First-principles data

Formula & Symmetry & System & Functional & Remark & Effective mass of electrons [m₀] \\
\hline
La2Hf2O5Se2 & I4/mmm & - & revTPSS & - & 0.55 \\
C6FCl2N3O6 & C2 & at 1.5 GPa & r2SCAN+D3(BJ)-ATM & - & 3.21 \\
Cd1 Pb1 Rb4 Sn1 Zn1 & Cm & - & PBEsol & doubtful: the gap is so narrow that the bands may be inverted & 0.35 \\
C4H10 & P21/c & -3.6% biaxial strain in the (001) plane & HSE06+D3 & doubtful: two programs disagree under rVV10 & 2.18 \\
RuAgF$_6$ (ruthenium silver fluoride) & P$\bar{3}$1c & at a pressure of 5 GPa & r2SCAN & - & 2.52 \\
K2AgAuS2 & C2/m & - & PBEsol & - & 0.40 \\
ordered ZnSe$_{0.2}$Te$_{0.8}$ & I$\bar{4}$ & - & PBEsol & - & 0.08 \\
As4S3Te3 & - & sheet, +3% biaxial strain in its plane & PBEsol & - & 0.12 \\
weberite-type Na$_2$NiCrF$_7$ & - & -1.5% biaxial strain parallel to (001), zero out-of-plane strain & r2SCAN & - & 2.48 \\
Ag4Cd2SiGeS8 & Pm & -2% biaxial strain in the (001) plane & PBEsol & - & 0.15 \\
C$_{10}$H$_{15}$N$_3$O$_8$ & P1 & at a pressure of 4 GPa & rVV10 & doubtful & 5.40 \\
Li4HF3 & Pm-3m & +1.5% uniaxial strain along [111] & rSCAN & - & 1.21 \\